Simulation summary

CaCl2O8 (C2/c) | a learned potential, which relaxed it where DFT didn't | volume of the structure optimised with an ML potential alone: 13.25 Å^3/atom | ΔEf (MLIP-only relaxation): -0.699 eV/atom | MLIP E_hull (MLIP-relaxed structure): 101 meV atom⁻¹
CaY2C (P-3m1), no spin | r²SCAN | calculated bandgap energy: 0.00 eV
Cl6EuLiRb2 (Fm-3m) | r²SCAN | V/N: 28.4 Å^3/atom
AgSe2Y (P2_12_12_1) | r²SCAN | net magnetization: 0.00 μ_B/atom
NaTbCl4 (P-1) | HSE06 (remark: 4f levels left out) | calculated bandgap energy: 5.85 eV
monoclinic Co2NiSe4 | r²SCAN | maximum on-site magnetic moment: 0.93 μB | μ_0M_s: 0.00 T | abs((N_↑ − N_↓)/(N_↑ + N_↓)) at EF: 0.0 % | FM stabilisation energy against the most favourable competing order: -41 meV per magnetic atom
Br6CsLiZn2 (P1) | DD-RSH-CAM with spin-orbit coupling | calculated bandgap energy: 6.61 eV
AgAuBr2 (C2/m) | HSE06 | calculated bandgap energy: 2.76 eV
Lu2O6Sr3 (R-3c) | r²SCAN | optical dielectric constant calculated with r2SCAN: 3.77
CoP (Pnma) | r²SCAN | bulk modulus K: 200 GPa
NaCa2Pt2 (Immm) | r²SCAN | net magnetization: 0.00 μ_B/atom
Mn2O4Sr (Cmmm) | r²SCAN | maximum on-site magnetic moment: 3.11 μB | μ_0M_s: 0.00 T | FM stabilisation energy against the most favourable competing order: -131.1 meV per magnetic atom
RbKHgS2 (P4/nmm) | r²SCAN | V/N: 36.1 Å^3/atom
H2NaO4Sb (P2_12_12) | r2SCAN+rVV10 | shear modulus: 43 GPa | Young's modulus of elasticity: 110 GPa
AsNa2Pt (Cmcm) | r²SCAN | V/N: 21.1 Å^3/atom
LiUN2 (I41/amd) | r²SCAN | shear modulus: 69 GPa | Young's modulus of elasticity: 181 GPa
BaCaCu2Sr2 (R3m) | r²SCAN | V/N: 38.9 Å^3/atom
TaCoP (Pnma) | r²SCAN | maximum on-site magnetic moment: 0.71 μB | μ_0M_s: 0.23 T | abs((N_↑ − N_↓)/(N_↑ + N_↓)) at EF: 12 % | FM stabilisation energy against the most favourable competing order: 18.5 meV per magnetic atom
Cr3LaO6 (C2/m) | r2SCAN+U | maximum on-site magnetic moment: 2.43 μB | μ_0M_s: 0.00 T | FM stabilisation energy against the most favourable competing order: -41 meV per magnetic atom
NaNbS2 (P6_3/mmc) | HSE06+D3 | E_f: -1.48 eV/atom
B3ErMo (P2_1/m) | PBE | density: 8.44 g/cm^3 | ΔE vs. competing phases: 66 meV atom⁻¹ | electronic density of states at the Fermi level N(EF): 0.35 per eV per atom
Na4O5U (I4/m) | PBE | net magnetization: 0.00 μ_B/atom
Cu2MnTe2 (P-4m2) | r2SCAN+rVV10 | E_f: -0.13 eV/atom
Cl3OS (P1) | r2SCAN+D4 | E_f: -0.55 eV/atom
BaMn2O8P2 (R-3) | r2SCAN+U | maximum on-site magnetic moment: 4.22 μB | μ_0M_s: 0.00 T | FM stabilisation energy against the most favourable competing order: -77 meV per magnetic atom
Ba2BiGdO6 (Fm-3m) | r²SCAN (remark: the crystal is unstable) | O2 release energy: 3.61 eV per molecule
In4LaNi (Cmcm) | r²SCAN | E_f: -0.49 eV/atom
URe4B4 (P42/nmc) | r²SCAN | shear modulus: 71 GPa | Young's modulus of elasticity: 198 GPa
F6GaNaNi (P-31c) | r2SCAN+U | V/N: 12.3 Å^3/atom
H3IO2 (P-1) | r2SCAN, of the electrons alone | optical index n: 1.753 | refractive index anisotropy (Δn): 0.208
CoCrO5P (C2/c) | r2SCAN+U | μ_0M_s: 0.00 T | FM stabilisation energy against the most favourable competing order: -17 meV per magnetic atom
Br4Cu2Mn (I-42m) | r2SCAN+U+rVV10 | V/N: 25.2 Å^3/atom